Formula  System  Method  Remark  Segregation energy from an interstitial site in bulk Rh (negative if bound) (most stable site) [eV]
N located at the Σ5 (001) twist grain boundary of fcc Rh  one impurity atom per 0.72 nm²  DFT-r2SCAN  this method missed its lab check  -1.03